Computed values

Crystal & Space group & Case & Method & Remark & Result \\
\hline
unpassivated germanium (100) in the p(2×2) tilted-dimer structure & - & surface Ge atom (bonded to 3 Ge, and to Cl of the adsorbate; 0.5 Å below the adsorbate-free surface's top heavy atom) beside the adsorbed product of the step SiCl3* → SiCl2* + Cl* (earlier: Si2Cl6 dissociates at its bond to SiCl3; SiCl3 = trichlorosilyl), surface concentration Γ = 0.78 nm⁻² & r2SCAN on r2SCAN+rVV10 geometries & the product may have lower forms & initial-state Bader charge of Ge (no core hole) 0.45 e; final-state Bader charge of Ge, including the core-hole charge 0.19 e \\
substitutional germanium on an tantalum site in a-Ta39Al14N47 & - & averaged over sites & DFT-r2SCAN & a learned potential made the glass & Bader charge of Ge -0.03 e; V_Bader(Ge) 18.4 Å^3; on-site magnetic moment of Ge 0 Bohr magnetons; minimum interatomic distance to Ge 2.15 angstrom \\
pristine Si0.5Ge0.5(100) with buckled dimers in a p(2×2) arrangement & - & surface Ge atom (bonded to 2 Si and Ge, and to C of the adsorbate; 0.5 Å below the adsorbate-free surface's top heavy atom) beside intact adsorbed hexafluorobutadiene, surface concentration Γ = 0.82 nm⁻² & r2SCAN on r2SCAN+rVV10 geometries & one random arrangement of the alloy & initial-state Bader charge of Ge (no core hole) 0.11 e; final-state Bader charge of Ge, including the core-hole charge -0.36 e \\
silicon & Fd-3m & brittle cleavage along a (111) sheet of Ge solutes occupying Si lattice sites, Ge in the uncleaved crystal, Ge areal density 7.8 nm⁻², i.e. 1 per 2D primitive cell, uncharged cell, interlayer spacing 2.36 Å at the cut & DFT-r2SCAN & - & Bader charge on Ge -0.41 e; closest Ge-Si contact 2.371 angstrom; sheet-normal dilatation 0.08 angstrom \\
molybdenum phosphide & P-6m2 & Ge on the P site & DFT-r2SCAN & - & Bader charge on Ge -0.34 e; atomic magnetic moment of germanium 0 Bohr magnetons; relaxation volume ΔV_rel 3.2 Å^3; closest Ge-Mo contact 2.51 angstrom; closest Ge-P contact 3.16 angstrom \\
molybdenum & Im-3m & brittle cleavage along a (100) sheet of Ge solutes occupying Mo lattice sites, Ge coverage 2.52 atoms nm⁻² or 1 per 4 primitive 1×1 cells of the plane, no net cell charge, cut through a 1.58 Å interlayer gap, Ge embedded in the bulk before separation & DFT-r2SCAN & r2SCAN probably overstates the clean faces' magnetism & Bader charge on Ge -0.56 e; closest Ge-Mo contact 2.752 angstrom; sheet-normal dilatation -0.01 angstrom \\
additional germanium atom in the amorphous Ru46W28N26 matrix & - & largest interstitial voids as initial sites, relaxed, arithmetic mean over sites & DFT-r2SCAN & a learned potential made the glass & Q_B(Ge), relaxed site 0.13 e; V_Bader(Ge) at the energy minimum 14.7 Å^3; magnetic moment on Ge at its relaxed site 0 Bohr magnetons; d_min(Ge–X) at rest, X = any neighbouring atom 2.35 angstrom \\
palladium silicide & P-62m & Ge diffusing by the vacancy mechanism, replacing palladium, with a palladium-site vacancy as its partner & DFT-r2SCAN & - & Bader charge on Ge at the saddle point 0.43 e; m_Ge at the TS 0 Bohr magnetons; relaxation volume at the saddle point 8.7 Å^3; closest Ge-Pd contact in the saddle-point configuration 2.35 angstrom; closest Ge-Si contact in the saddle-point configuration 2.73 angstrom \\
titanium aluminum nitride Ti2AlN & P6_3/mmc & Ge diffusing by the vacancy mechanism, replacing aluminum, with an aluminum-site vacancy as its partner & DFT-r2SCAN & - & QTAIM charge of Ge in the ground-state configuration -1.52 e; magnetic moment of the germanium atom in the minimum-energy configuration 0.01 Bohr magnetons; defect relaxation volume in the ground state -2.7 Å^3; nearest germanium-titanium separation in the lowest-energy state 2.74 angstrom; nearest germanium-aluminum separation in the lowest-energy state 2.96 angstrom \\
ScAl & Pm-3m & Ge migration by the vacancy mechanism, on Al's site, paired with a vacancy of Al & DFT-r2SCAN & - & QTAIM charge of Ge in the ground-state configuration -1.96 e; magnetic moment of the germanium atom in the minimum-energy configuration 0 Bohr magnetons; defect relaxation volume in the ground state -5.2 Å^3; nearest germanium-scandium separation in the lowest-energy state 2.82 angstrom; nearest germanium-aluminum separation in the lowest-energy state 3.44 angstrom \\
rhenium & P6_3/mmc & substitutional Ge impurity & DFT-r2SCAN & - & Bader charge on Ge -0.13 e; atomic magnetic moment of germanium 0 Bohr magnetons; relaxation volume ΔV_rel -0.1 Å^3; closest Ge-Re contact 2.76 angstrom \\